Compound, Space group, Case, Method, Remark, Result
Y3ScIn4, P4/mmm, "neutral point defect In_Y (8-fold site), 32-atom cell", DFT-r2SCAN, -, D(E) averaged from about 0.4 eV below to about 0.4 eV above EF 0.608 states/eV per atom
ordered Mg0.75Cd0.25Pt, Fmmm, -, DFT-r2SCAN, -, D(E) averaged from about 0.4 eV below to about 0.4 eV above EF 0.228 states/eV per atom
AuSe6Br2, P-1, -, EV93, "doubtful: the average over energy may be far from the value at the Fermi level itself, and can even change the other way", D(E) averaged from about 0.4 eV below to about 0.4 eV above EF 0.293 states/eV per atom
Sc5Te4, I4/m, "neutral point defect He_i, 27-atom cell", DFT-PBEsol, -, D(E) averaged from about 0.4 eV below to about 0.4 eV above EF 1.000 states/eV per atom
MgSc2Ni, P4/mmm, "neutral point defect Sc_Ni, 32-atom cell", DFT-r2SCAN, -, D(E) averaged from about 0.4 eV below to about 0.4 eV above EF 0.778 states/eV per atom
Heusler ScCu2Al, -, "point defect Ti_Sc, 1 in 8", N12, -, D(E) averaged from about 0.4 eV below to about 0.4 eV above EF 0.379 states/eV per atom
TaS2, C2/m, -, MS-PBEl, -, D(E) averaged from about 0.4 eV below to about 0.4 eV above EF 0.465 states/eV per atom
TiSnTaSe6, P3m1, -, vdW-DF3-opt1, -, D(E) averaged from about 0.4 eV below to about 0.4 eV above EF 0.355 states/eV per atom
Pd3Sn, I4/mmm, -, r2SCAN+SOC, -, D(E) averaged from about 0.4 eV below to about 0.4 eV above EF 0.369 states/eV per atom
FeCu2Al4, I4/mmm, "point defect Ga_Al, 1 in 20", DFT-r2SCAN, -, D(E) averaged from about 0.4 eV below to about 0.4 eV above EF 0.456 states/eV per atom
SrRh6As4, P-6m2, -, TM, -, D(E) averaged from about 0.4 eV below to about 0.4 eV above EF 0.481 states/eV per atom
TiIrSi, P31m, "neutral point defect Vac_Ti, 27-atom cell", DFT-r2SCAN, "doubtful: the average over energy may be far from the value at the Fermi level itself, and can even change the other way", D(E) averaged from about 0.4 eV below to about 0.4 eV above EF 0.514 states/eV per atom
ordered Sn0.5Ge0.5, P-4m2, "point defect P_Ge (next to 2 Ge and 2 Sn), 1 in 16", DFT-r2SCAN, -, D(E) averaged from about 0.4 eV below to about 0.4 eV above EF 0.131 states/eV per atom
La2PTe, R-3m, "point defect I_Te, 1 in 7", DFT (LDA), -, D(E) averaged from about 0.4 eV below to about 0.4 eV above EF 0.398 states/eV per atom
Sc2IrPtIn4, Amm2, "neutral Sc vacancy (next to 2 Pt), 24-atom cell", DFT-PBEsol, -, D(E) averaged from about 0.4 eV below to about 0.4 eV above EF 0.496 states/eV per atom
Zn2Mo3O8, P63mc, -, DFT-PBEsol, doubtful: this method may have relaxed the cell to another structure than the given one, D(E) averaged from about 0.4 eV below to about 0.4 eV above EF 0.105 states/eV per atom
Ti8Al3, C2/m, -, DFT-r2SCAN, -, D(E) averaged from about 0.4 eV below to about 0.4 eV above EF 0.986 states/eV per atom
PtAuAl4, P4/mmm, "point defect Pb_Al, 1 in 16", DFT-HSE06, -, D(E) averaged from about 0.4 eV below to about 0.4 eV above EF 0.291 states/eV per atom
Sc8FeCu2, C2/m, -, DFT-PBEsol, -, D(E) averaged from about 0.4 eV below to about 0.4 eV above EF 0.844 states/eV per atom; GH 33.85 GPa; E_VRH 88.70 GPa; νH 0.310; polycrystalline longitudinal sound velocity 5.365 km/s; vt (polycrystal) 2.815 km/s
Mn4Al13Si4, I-4m2, "point defect Cu_Mn, 1 in 8", DFT-r2SCAN, doubtful, D(E) averaged from about 0.4 eV below to about 0.4 eV above EF 0.380 states/eV per atom; electron spin polarization in an energy window around EF 11.67 %
YAu3, Pmmn, "Ga substituting for Au (site 1 of 2), 1 in 24", vdW-DF2, -, D(E) averaged from about 0.4 eV below to about 0.4 eV above EF 0.364 states/eV per atom
Hf3ZrO, Pm-3m, "N substituting for O, 12.5% N", r2SCAN+rVV10, -, D(E) averaged from about 0.4 eV below to about 0.4 eV above EF 0.682 states/eV per atom
Zr3Au2In, P4/mmm, "point defect W_Zr (next to 4 Au, 4 In and 4 Zr), 1 in 12", r2SCAN+SOC, -, D(E) averaged from about 0.4 eV below to about 0.4 eV above EF 0.823 states/eV per atom
NbCoAl, I4mm, -, DFT-r2SCAN, -, D(E) averaged from about 0.4 eV below to about 0.4 eV above EF 0.638 states/eV per atom; electron spin polarization in an energy window around EF -16.93 %; largest on-site spin moment 1.238 μB
WPt3, P63/mmc, "point defect Mo_W, 1 in 6", HISS, -, D(E) averaged from about 0.4 eV below to about 0.4 eV above EF 0.417 states/eV per atom
TiIrGe, P-62c, "point defect Pb_Ge, 1 in 12", SCAN+rVV10, "doubtful: the average over energy may be far from the value at the Fermi level itself, and can even change the other way", D(E) averaged from about 0.4 eV below to about 0.4 eV above EF 0.356 states/eV per atom
YPd, P21/m, -, DFT-r2SCAN, -, D(E) averaged from about 0.4 eV below to about 0.4 eV above EF 0.631 states/eV per atom
La10Sn3Sb3, P-62m, "neutral point defect Vac_La (next to 10 La, 3 Sb and 2 Sn), 32-atom cell", DFT-PBEsol, -, D(E) averaged from about 0.4 eV below to about 0.4 eV above EF 1.050 states/eV per atom
A15 Nb3Ge, -, "point defect Li_Ge, 1 in 8", SCAN+rVV10, -, D(E) averaged from about 0.4 eV below to about 0.4 eV above EF 1.044 states/eV per atom
Nb8Al, Fmmm, -, DFT-PBEsol, -, D(E) averaged from about 0.4 eV below to about 0.4 eV above EF 1.050 states/eV per atom
Sr5Ga2Sb, Fmmm, "neutral point defect Vac_Sr (14-fold site), 32-atom cell", r2SCAN+D3(BJ), -, D(E) averaged from about 0.4 eV below to about 0.4 eV above EF 0.792 states/eV per atom
TiCuAl2, P1, -, DFT-HSE06, -, D(E) averaged from about 0.4 eV below to about 0.4 eV above EF 0.489 states/eV per atom